When GeSO3 [P21/m] is calculated with DFT-PBEsol (remark: doubtful), the hole mass (harmonic mean over directions) is 1.580 m_e.

When ordered CdS0.5Se0.5 [R3m] (+1.5% biaxial strain in the (0001) plane) is calculated with DFT-PBEsol, the hole mass (harmonic mean over directions) is 0.191 m_e, the energy relative to the unstrained cell is 2.997 meV/atom and the mean in-plane stress, positive in tension is 1.357 GPa.

When Ti2HfMoC4 [P2/m] (+3.6% uniaxial strain along [001]) is calculated with DFT-PBE, the longest distance from Mo to its first shell of neighbours is 2.238 Å and the mean transverse strain is -0.729 %.

We ran WC on Al3Ag2Co [P3m1] (spins ferromagnetic) (remark: doubtful: it includes the strain energy of another functional's geometry) and found that its formation energy is 0.00 eV per atom.

We ran PBE+U on KTlMnO2 [Ama2] and found that its largest spin moment on one atom is 4.460 μB.

We ran DFT-PBE on a 2D slab of NbVS4 (-1% uniaxial strain along a shortest lattice vector) and found that its work function is 5.94 eV.

We ran DFT-PBE on AlTa3C2 [P63/mmc] and found that its density is 12.28 g/cm³, its mean distance to the nearest neighbour is 2.310 Å, its lattice constant a is 3.101 Å, its lattice constant c is 19.28 Å and its mean distance from the Ta site to its first shell of neighbours is 2.208 Å. Experimentally, AlTa3C2 (P63/mmc) has a density of 12.2 g/cm³ (theoretical density from lattice parameters) and a = 3.09, c = 19.15 Å (MAX phase).

When GeZr2NbO8 [P-4m2] is calculated with DFT-PBE, the volume is 11.4 Å³ per atom.

When V3CN2 [R32] is calculated with DFT-r2SCAN, the density of states within about 0.2 eV of the Fermi level is 0.608 states/eV per atom.

We ran DFT-r2SCAN on Sc2GeSiO7 [Cm] and found that its lowest optical phonon at the zone centre (negative if imaginary) is 106.5 cm⁻¹, its mean electronic relative permittivity is 3.448 and its long-wavelength refractive index (mean over directions) is 1.857.

We ran DFT (LDA) on SnPbO3 [Amm2] (-1.2% biaxial strain in the (001) plane) (remark: doubtful) and found that its energy relative to the unstrained cell is 3.826 meV/atom.

We ran DFT-PBE on Zr4CN3 [Cmmm] and found that its formation energy is -1.63 eV per atom.